Calculated properties

Task: estimate the DFT-r2SCAN result for an O atom (bonded to 1 In, 1 Ga and 1 Zn; 2.87 Å from the defect) at an O vacancy holding one H (charge -1; as H on metal; the missing O was bonded to 2 In and 1 Ga; nearest metals Ga at 1.7 Å, In at 1.9 Å, Ga at 3.3 Å, Zn at 3.6 Å and In at 3.7 Å) in InGaZnO4 (amorphous, low density, 4.75 g/cm³) (remark: not checked against measurements; a learned potential made the glass; it may ionize in a larger cell; metals trap two of the electrons, and in HSE06 such forms are almost never as stable as charge +1; without the cell's charged background, about 0.2 eV higher per unit of positive charge; with the core hole its sign may differ).
Answer: O 1s XPS binding energy shift (initial-state approximation) referenced to the mean of all O sites in the defect-free film -0.40 eV and O 1s BE shift (initial state only, same atom, defective minus pristine) -0.64 eV

Task: estimate the ωB97M-V//ωB97X-D3(BJ) result for the gas-phase dissociation GaMe2(OEt)⁺ → GaMe(OEt)⁺ + CH3 (remark: not checked against measurements).
Answer: dissociation energy at 0 K 0.95 eV

Task: estimate the DFT-r2SCAN result for an In atom (bonded to 6 O; 3.03 Å from the defect) at interstitial H (charge +1; as a hydroxyl; nearest metals Zn at 2.2 Å, Ga at 2.5 Å, Ga at 2.8 Å, Zn at 2.8 Å and In at 3.0 Å) in amorphous indium gallium zinc oxide with an atomic ratio of In:Ga:Zn = 3:1:2 (remark: not checked against measurements; a learned potential made the glass; without the cell's charged background, about 0.2 eV higher per unit of positive charge; with the core hole its sign may differ).
Answer: In 1s XPS binding energy shift (initial-state approximation) referenced to the mean of all In sites in the defect-free film -0.17 eV and In 1s BE shift (initial state only, same atom, defective minus pristine) 0.22 eV

Q: What does rev-vdW-DF2 give for an adlayer of BH on Ru(10-11) (0.93 nm² cell) (remark: lies above a mixture of thinner and denser layers in rev-vdW-DF2)?
A: The average formation energy per adsorbate at a coverage of 19.4 nm⁻², relative to gas-phase BH3 and H2 is -1.79 eV.

Task: estimate the DFT-r2SCAN result for CaPt2Ge2 (#129) (r2SCAN structure).
Answer: a-axis ρ₀λ figure of merit in the constant-mean-free-path approximation 9.54 ×10⁻¹⁶ Ω m², c-axis ρ₀λ figure of merit in the constant-mean-free-path approximation 85.8 ×10⁻¹⁶ Ω m² and ρλ (constant λ, from direction-averaged σ) 13.6 ×10⁻¹⁶ Ω m²

Task: estimate the binary-encounter-Bethe (BEB) theory on Hartree-Fock orbitals with an ωB97M-V threshold result for gaseous GeEtCl (name: chloro(ethyl)germanium) (remark: not checked against measurements).
Answer: total ionisation cross section σ_ion for 70 eV electrons 12.3 Å², total ionisation cross section σ_ion for 100 eV electrons 11.7 Å², total ionisation cross section σ_ion for 200 eV electrons 8.93 Å², total ionisation cross section σ_ion for 500 eV electrons 5.07 Å² and total ionisation cross section σ_ion for 1000 eV electrons 3.03 Å²

Q: What does transition-state theory with Eckart tunneling on PBE0-D3(BJ)//ωB97X-D3(BJ) (ωB97X-V for some structures) give for the gas-phase oxidative addition Mo(CO)5 + SiH2Cl2 → MoH(SiHCl2)(CO)5 (remark: the same calculation in ωB97M-V missed its lab check on rates; in ωB97M-V at 300 °C it's limited by collisions, so only an upper bound; overstated, as the saddle lies below the reactants; may be far slower at low pressure; another path may be far faster)?
A: The log10(k_∞/cm³ molecule⁻¹ s⁻¹) at 100 °C is -9.6, the log10(k_∞/cm³ molecule⁻¹ s⁻¹) at 200 °C is -9.5, the log10(k_∞/cm³ molecule⁻¹ s⁻¹) at 300 °C is -9.6 and the log10(k_∞/cm³ molecule⁻¹ s⁻¹) at 400 °C is -9.8.

Q: What does ωB97M-V/SMD//B3LYP-D4 with no outer waters give for aqueous C6H4N3⁻ (singlet; ligand, in any protonation state: benzotriazole)?
A: The E(HOMO) is -8.042 eV, the lowest unoccupied molecular orbital (LUMO) energy (state may be diffuse) is 1.337 eV, the continuum solvation energy is -246.2 kJ/mol and the μ about the COM is 9.48 D.

Task: estimate the r2SCAN + Boltzmann transport with a constant mean free path result for ZrOs (#221) (r2SCAN structure) (remark: this method missed its lab check).
Answer: ordinary Hall coefficient R_0 in the weak-field limit at 295 K (negative for electron-like carriers) 3.40 ×10⁻¹⁰ m³/C

Q: What does ωB97M-V//r2SCAN+rVV10 give for the reaction [C4H9O3P]H* + Hf(MeCp)2Me(OMe) → [C4H9O3P]Hf(MeCp)2(OMe)* + CH4 (Hf(MeCp)2Me(OMe) = methoxo(methyl)bis(methylcyclopentadienyl)hafnium) at a full inhibitor layer of butylphosphonic acid (bound by BuPO3H2 + OH* → PC4H10O3* + H2O; 3.4 per nm²) on amorphous SiO2 film surface with an areal OH density of 4.1/nm² (1.45 nm² cell) (remark: not checked against measurements; a spectator ligand has slipped on or left its metal; one patch of a glass that a learned potential made; the separated products may be too high; the slab has a lower form)?
A: The reaction energy including product desorption, relative to the separated reactants is -1.42 eV.

Q: What does r2SCAN+rVV10 give for BuSH adsorbed on β-Si3N4(0001) with 6.0 F and 6.0 NH per nm² (coverage 0.67 per nm², intact)?
A: The smallest H-acceptor separation among surface-donated N-H···S hydrogen bonds is 2.58 Å.

Q: What does DFT-r2SCAN give for an N dangling bond (backed by two Si) near the interface of Si3N4 on Si(001) (0.0 Å into the Si from interface 2, total charge +1, reaction: among the atoms of N-H + H in a bond of the channel, a step that breaks Si-H and Si-H and forms Si-Si and N-H) (remark: one path at one site in one model; the reactants have a lower arrangement; the same calculation in HSE06 missed its lab check)?
A: The reaction energy ΔE_r (E_FS − E_IS) is -1.65 eV.

Task: estimate the DFT-PBEsol result for In ad-cluster of 6 atoms on a freestanding MoS2 sheet one layer thick, lacking one in 16 of its top S atoms (lowest form found, unreacted with the surface) (remark: the same calculation in r2SCAN+rVV10 missed its lab check; a larger cell may hold a lower, longer shape; the flat form isn't level).
Answer: E_b/n relative to isolated gas-phase atoms (positive = bound) 2.30 eV

Task: estimate the rev-vdW-DF2//r2SCAN+rVV10 result for the reaction O-H* + HfCl4 → O-HfCl3* + HCl at a full inhibitor layer of bis(dimethylamino)dimethylsilane (bound by SiMe2(NMe2)2 + H* → SiC4H12N* + C2H7N; 1.8 per nm²) on amorphous Al2O3 with 7.2 OH per nm² (1.11 nm² cell) (remark: not checked against measurements; one patch of a glass that a learned potential made; the separated products may be too high; the slab has a lower form).
Answer: reaction energy including product desorption, relative to the separated reactants 0.10 eV

Q: What does r2SCAN-D4//rev-vdW-DF2 give for solid Hf(C9H27Si4)(NMe2)3 (C9H27Si4 has SMILES C[Si](C)(C)[Si-]([Si](C)(C)C)[Si](C)(C)C) (molecular crystal, space group R3c, 2 formula units per primitive cell) (remark: the same calculation in rev-vdW-DF2 missed its lab check on differences between like compounds)?
A: The electronic sublimation energy (no vibrational corrections) is 120.7 kJ/mol, the ΔH_subl at T = 298 K is 117.5 kJ/mol and the D4 dispersion contribution to the static sublimation energy is 83.5 kJ/mol.

Q: What does RPBE//rev-vdW-DF2 give for SiCl-covered Co(0001) (0.85 nm² cell) (remark: not checked against measurements)?
A: The adlayer formation energy per adsorbate at 1.2 nm⁻², from SiH4(g), HCl(g) and H2(g) is -1.40 eV, the adlayer formation energy per adsorbate at 4.7 nm⁻², from SiH4(g), HCl(g) and H2(g) is -1.41 eV, the adlayer formation energy per adsorbate at 5.9 nm⁻², from SiH4(g), HCl(g) and H2(g) is -1.37 eV, the adlayer formation energy per adsorbate at 7.1 nm⁻², from SiH4(g), HCl(g) and H2(g) is -1.34 eV, the adlayer formation energy per adsorbate at 9.4 nm⁻², from SiH4(g), HCl(g) and H2(g) is -1.05 eV and the adlayer formation energy per adsorbate at 10.6 nm⁻², from SiH4(g), HCl(g) and H2(g) is -0.88 eV.

Q: What does r2SCAN on HSE06 geometries give for the (B_Si–S_Si) defect complex in silicon (charge 0, spin 1/2, about C3v symmetry, nucleus: Si with 4 Si at 2.35 to 2.36 Å, 5.58 Å from the atom with the most spin, mean of 3 alike) (remark: probably depends on the cell's size; the isotropic part lacks core polarization)?
A: The ²⁹Si isotropic hyperfine coupling constant is -25.3 MHz and the A_dip(²⁹Si) (A∥ = A_iso + 2A_dip) is -0.99 MHz.

Task: estimate the DFT-r2SCAN result for a freestanding 0.93 nm thick membrane with (111) surface orientation, made of nickel disilicide (#225) (9 atomic layers, both faces Si-terminated and cut 0.78 Å above the next Ni layer, 300 K, current along [1-21]) (remark: not checked against measurements).
Answer: width-normalised ballistic conductance for a chemical potential shift of -0.2 eV 5.29 G₀/nm, width-normalised ballistic conductance for a chemical potential shift of -0.1 eV 5.46 G₀/nm, width-normalised ballistic conductance for a chemical potential shift of +0.1 eV 8.04 G₀/nm and width-normalised ballistic conductance for a chemical potential shift of +0.2 eV 9.16 G₀/nm

Q: What does r2SCAN+rVV10 give for one Sr atom on free-standing graphene with a divacancy rebuilt as three pentagons and three heptagons (at the transition state for passing through)?
A: The magnitude of z relative to the sheet midplane is 0.10 Å, the atoms-in-molecules (AIM) charge on Sr is 1.45 e, the atomic moment of strontium by Hirshfeld analysis is 0.06 μB, the total magnetic moment is 0 μB, the closest Sr–C distance is 2.22 Å and the structural deformation energy of the sheet is 11.06 eV.

Task: estimate the scalar-relativistic PBE0 result for a pair of neutral V and Pd atoms in vacuum (lowest electronic state found, relative to the separate atoms) (remark: not checked against measurements).
Answer: pair interaction energy at an interatomic distance of 0.25 Å 10798.4 eV, pair interaction energy at an interatomic distance of 0.3 Å 7046.6 eV, pair interaction energy at an interatomic distance of 0.35 Å 4725.2 eV, pair interaction energy at an interatomic distance of 0.4 Å 3300.6 eV, pair interaction energy at an interatomic distance of 0.45 Å 2371.9 eV and pair interaction energy at an interatomic distance of 0.5 Å 1748.6 eV

Task: estimate the B3LYP-D4/C-PCM result for the second transition state in the aqueous cleavage of the P-O bond of [PH(O)2-OCH2CH3]⁻ by OH⁻ (3 further explicit waters, etchant at 1 mol/L, associative path; at this point: P-O breaks and H transfer) (remark: continuum solvation is poor at so high a charge).
Answer: P–O distance to the leaving group 2.062 Å and magnitude of the imaginary wavenumber 126 1/cm

Q: What does DD-RSH-CAM give for Ni_i in ferroelectric orthorhombic zirconia (remark: a lower state may be missing; this method missed its lab check on levels)?
A: The emission bandwidth at 300 K for hole capture by a center of charge +1 is 0.81 eV.

Q: What does r2SCAN with semicore states give for a Ga atom (bonded to 4 O at 1.79 to 1.87 Å) in amorphous In-Ga-Zn oxide (In:Ga:Zn = 2:2:1) (defect-free, quenched sample 1) (remark: such values missed their lab check; a learned potential made the glass)?
A: The C_Q(⁷¹Ga) is 16.1 MHz.

Task: estimate the optB86b-vdW on r2SCAN geometries result for vacancy-assisted ruthenium migration in iridium (#225) (on Ir's site, paired with a vacancy of Ir).
Answer: transition-state ruthenium magnetic moment 0.0 μB